Simulation summary

Within r2SCAN shifted to the HSE06 gap + SOC, NpRb5S6 (C2/m, No. 12) is found to have a refractive index at long wavelengths of 2.15, an electronic permittivity of 4.62, a refractive index at 589 nm of 2.27, a birefringence at long wavelengths of 0.019, a birefringence at 589 nm of 0.021 and an onset of direct absorption at 1 per μm of 1.70 eV. Within r2SCAN+rVV10 shifted to the HSE06 gap, C4H2CsN3O4 (P21/c) is found to have a refractive index at long wavelengths of 1.70, an electronic permittivity of 2.90, a refractive index at 589 nm of 1.73, a birefringence at long wavelengths of 0.347, a birefringence at 589 nm of 0.374 and a Abbe number of 36.